formula  symmetry  case  theory  remark  result  lab value
rhombohedral AuBiSSe  R3m  P = 3 GPa  DFT (PBEsol)  doubtful  hole mass (harmonic mean over directions) 0.529 m_e  -
cubic BaCaYTaO6  F-43m  -  WC  doubtful  hole mass (harmonic mean over directions) 1.402 m_e  -
monoclinic SnGeO3  C2/m  biaxially strained by -1.5% in the (001) plane  rev-vdW-DF2  -  hole mass (harmonic mean over directions) 0.456 m_e; energy relative to the unstrained cell 3.131 meV/atom; mean in-plane stress, positive in tension -2.212 GPa  -
rhombohedral Mg3ZnSi2O8  R-3m  biaxially strained by +0.8% in the (0001) plane  DFT (PBEsol)  -  hole mass (harmonic mean over directions) 1.397 m_e  -
monoclinic Ga4ScAlN6  Cm  uniaxial [001] strain of -3.6%  DFT (PBE)  -  hole mass (harmonic mean over directions) 0.777 m_e; energy relative to the unstrained cell 10.16 meV/atom; uniaxial stress, positive in tension -7.317 GPa  -
rhombohedral La3YO6  R-3  biaxially strained by -2% in the (0001) plane  DFT (PBE)  doubtful  hole mass (harmonic mean over directions) 4.610 m_e  -
monoclinic GeSi2N4  Cc  biaxially strained by -2% in the (001) plane  GFN1-xTB (tight binding)  doubtful  hole mass (harmonic mean over directions) 2.598 m_e  -
monoclinic GeZrO4  P2_1/m  +2% strain along the [010] axis, no transverse cell relaxation  DFT (PBEsol)  doubtful  hole mass (harmonic mean over directions) 2.829 m_e  -
trigonal PbMgS2  P3m1  -  DFT (PBE)  -  hole mass (harmonic mean over directions) 0.684 m_e  -
TiSi2O6  C2  -1% biaxial strain in the (100) plane  DFT (PBEsol)  -  hole mass (harmonic mean over directions) 2.783 m_e  -
HfZr2TiO8  Pm  +3.6% uniaxial strain along [100]  DFT (PBE)  -  hole mass (harmonic mean over directions) 2.811 m_e; energy relative to the unstrained cell 4.873 meV/atom; uniaxial stress, positive in tension 2.249 GPa  -
alpha-GeTe  R3m  biaxially strained by -1.5% in the (0001) plane  DFT (PBEsol)  doubtful: the gap is so narrow that the bands may be inverted  hole mass (harmonic mean over directions) 0.117 m_e  GeTe (R3m): hole mass 0.3 m_e (2e+20 carriers per cm³, density-of-states)
orthorhombic LuYGa2O6  Imm2  using the LuYAl2O6 cell parameters  DFT (PBEsol)  doubtful  hole mass (harmonic mean over directions) 0.861 m_e  -
rhombohedral ordered Mg0.5Zn0.5O  R-3m  biaxially strained by -2% in the (0001) plane  DFT (PBE)  -  hole mass (harmonic mean over directions) 1.060 m_e; energy relative to the unstrained cell 9.094 meV/atom; mean in-plane stress, positive in tension -7.327 GPa  -
monoclinic ScInSi2O7  C2  -  mBJ  -  hole mass (harmonic mean over directions) 2.748 m_e  -
bayerite H3AlO3  -  biaxially strained by -1% in the (100) plane  PBE+D3  doubtful  hole mass (harmonic mean over directions) 1.528 m_e  -
orthorhombic MgZnSeTe  Pmm2  biaxially strained by +0.5% in the (001) plane  WC  -  hole mass (harmonic mean over directions) 0.316 m_e; energy relative to the unstrained cell 0.207 meV/atom; mean in-plane stress, positive in tension 0.250 GPa  -
SrPbZr2O6  P4/mmm  on the lattice of SrCaZr2O6  DFT (PBEsol)  doubtful  hole mass (harmonic mean over directions) 1.583 m_e  -
monoclinic AlTaO4  C2/m  -1.5% strain along the [010] axis, no transverse cell relaxation  DFT (PBE)  -  hole mass (harmonic mean over directions) 2.815 m_e; energy relative to the unstrained cell 3.246 meV/atom; uniaxial stress, positive in tension -5.377 GPa  -
orthorhombic TiSiO4  Cmmm  -  SCAN  -  hole mass (harmonic mean over directions) 1.712 m_e  -
cubic PbTiO3  Pm-3m  -  DFT (PBE)  -  hole mass (harmonic mean over directions) 0.448 m_e  -
monoclinic BiCl  C2/m  -  r2SCAN+D4  -  hole mass (harmonic mean over directions) 0.333 m_e  -
trigonal SnO2  P3_221  -  DFT-LDA  doubtful  hole mass (harmonic mean over directions) 0.985 m_e  -
monoclinic ordered GaTe0.25Se0.75  P2/m  -  PBE+D3(BJ)  -  hole mass (harmonic mean over directions) 0.183 m_e  -